Simulation summary

| Formula | Symmetry | Case | Method | α(589 nm) [per μm] | Maximum theoretical power conversion efficiency (PCE) of a solar absorber layer 500 nm thick [%] | High-frequency dielectric constant ε<sub>∞</sub> in the independent-particle approximation |
|---|---|---|---|---|---|---|
| Ta<sub>2</sub>O<sub>3</sub>Cl<sub>3</sub> | P4/mmm | gap: G0W0, wavelength: 589, thickness: 500 | r2SCAN with independent particles and G0W0's gap | 0.00 | 3.3 | 3.00 |